First-principles data

crystal, space group, system, theory, remark, surface energy [J m-2], experimental value
CaScAsF2, "P6_3mc, hexagonal", (21-30) facet, DFT-r2SCAN, -, 0.74, -
Y4ZrIr2, "C2/c, monoclinic", (111) facet, DFT-r2SCAN, -, 1.23, -
Sc2GaAl, "Amm2, orthorhombic", (001) facet, DFT-r2SCAN, -, 1.15, -
PbGeTe2, R3m, (21-34) surface, DFT-r2SCAN, -, 0.26, -
Tl3AsTe3, "P2_13, cubic", (100) facet, r2SCAN+rVV10, -, 0.31, -
Zn10Ni3O16, C2/m, "(310) surface, no spin", r2SCAN+U, may be polar, 1.12, -
Hg2WO4, C2/c, (13-1) surface, r2SCAN+U, -, 0.34, -
CaAl3, "P6_3/mmc, hexagonal", (0001) facet, DFT-r2SCAN, -, 0.91, -
Mg3VS4, "P6_3/mmc, hexagonal", (0001) facet, r2SCAN+rVV10, may be polar, 1.57, -
Be3AlN3, "P6_3/mmc, hexagonal", (11-28) facet, DFT-r2SCAN, -, 1.96, -
Cd2ZnGaSi2As5S, "P1, triclinic", (100) facet, DFT-r2SCAN, -, 0.45, -
MgZn3Se4, "I-42m, tetragonal", (110) facet, r2SCAN+rVV10, -, 0.57, -
Th2SBr2, "R-3m, rhombohedral", (0001) facet, r2SCAN+rVV10, -, 0.13, -
stishovite (SiO2), P42/mnm, (210) surface, DFT-r2SCAN, -, 1.68, "SiO2 (amorphous): mean surface energy = 0.259 J/m² (296 K, heat of solution)"
Sr5Sb2O2, "Ima2, orthorhombic", (010) facet, r2SCAN+rVV10, -, 0.74, -
HfTi4N5, "I4/m, tetragonal", (001) facet, DFT-r2SCAN, -, 1.49, -
D019 ZrNi3, P63/mmc, "(10-11) surface, no spin", DFT-r2SCAN, -, 2.54, -
Bi2GeO5, Cmc21, (110) surface, DFT-PBEsol, -, 0.83, -
AlCr(BO3)2, "C2/m, monoclinic", (11-2) facet, DFT-r2SCAN, -, 1.25, -
Os4Al4Ge3, P-4c2, (104) surface, DFT-r2SCAN, may be polar, 1.95, -
KBeSb, P63/mmc, (11-24) surface, DFT-r2SCAN, -, 0.49, -
α-Zr5Si4, -, (102) facet, DFT-r2SCAN, -, 2.03, -
CaFe2As2, "P-3m1, trigonal", (01-12) facet, DFT-r2SCAN, -, 0.78, -
Pd8Zn9, "Immm, orthorhombic", (001) facet, DFT-r2SCAN, -, 1.08, -
HfTiN, "Cmmm, orthorhombic", (100) facet, DFT-r2SCAN, -, 2.22, -
ScSnSbO6, "Cmmm, orthorhombic", (010) facet, DFT-r2SCAN, -, 0.65, -
BaNb7O9, "P4/mmm, tetragonal", (001) facet, DFT-r2SCAN, -, 1.10, -
Ca3Al2Sb4, "Pnnm, orthorhombic", (121) facet, DFT-r2SCAN, -, 0.57, -
Ag4AsPSe6, "Cm, monoclinic", (13-1) facet, DFT-r2SCAN, -, 0.21, -
Sr3CaMn2O8, "P4mm, tetragonal", (100) facet, r2SCAN+U, may be polar, 1.30, -
Cd2AuAlS4, "I-42m, tetragonal", (101) facet, DFT-r2SCAN, may be polar, 0.50, -
Ho6ReO12, "R-3, rhombohedral", (21-31) facet, DFT-r2SCAN, -, 1.06, -